First-principles data

Compound	Symmetry	Functional	Remark	Result
Ti3TaPd2 intermetallic	P4/mmm, No. 123	r²SCAN	metallic, and in good metals electrons carry most of the heat	bulk over shear modulus 3.97; longitudinal sound speed 4.84 km/s; transverse sound speed 2.10 km/s; mean sound speed 2.37 km/s; Debye temperature 279 K; minimum lattice thermal conductivity 0.78 W/(m K)
sodium lithium copper telluride Na2LiCuTe2	Ibam, No. 72	HSE	-	calculated band gap 2.31 eV